compound, symmetry, case, method, result
IrPdZnIn, "Pmmm, No. 47", 193Ir Mössbauer parameters, r2SCAN, quadrupole splitting (Ir) 1.78 mm/s; field gradient Vzz (Ir) 11.5 ×10²¹ V/m²; field gradient's asymmetry (Ir) 0.18
Ca6IrAu, P-31c, 193Ir Mössbauer spectrum, r2SCAN, quadrupole splitting (Ir) 0.47 mm/s; field gradient Vzz (Ir) 3.03 ×10²¹ V/m²; field gradient's asymmetry (Ir) 0.00
Zr2Co2Ir2ZnIn, "P-4m2, No. 115", 193Ir Mössbauer parameters, r2SCAN, quadrupole splitting (Ir) 0.09 mm/s; field gradient Vzz (Ir) 0.56 ×10²¹ V/m²; field gradient's asymmetry (Ir) 0.34
Hf4Ir2Cu3, P-3m1, 193Ir Mössbauer spectrum, r2SCAN, quadrupole splitting (Ir) 0.73 mm/s; field gradient Vzz (Ir) 4.72 ×10²¹ V/m²; field gradient's asymmetry (Ir) 0.00
Ti3IrS6, "R-3, No. 148", 193Ir Mössbauer parameters, r2SCAN, quadrupole splitting (Ir) 0.24 mm/s; field gradient Vzz (Ir) 1.56 ×10²¹ V/m²; field gradient's asymmetry (Ir) 0.00
CaIrO3, "P6_322, No. 182", 193Ir Mössbauer parameters, r2SCAN, quadrupole splitting (Ir) 3.77 mm/s; field gradient Vzz (Ir) 24.4 ×10²¹ V/m²; field gradient's asymmetry (Ir) 0.00
La2Pd4AuAl3, "P-4m2, No. 115", 197Au Mössbauer parameters, r2SCAN, quadrupole splitting (Au) 0.69 mm/s; field gradient Vzz (Au) 6.47 ×10²¹ V/m²; field gradient's asymmetry (Au) 0.00
BaAg2Au, "R-3m, No. 166", 197Au Mössbauer parameters, r2SCAN, quadrupole splitting (Au) 2.82 mm/s; field gradient Vzz (Au) 26.6 ×10²¹ V/m²; field gradient's asymmetry (Au) 0.00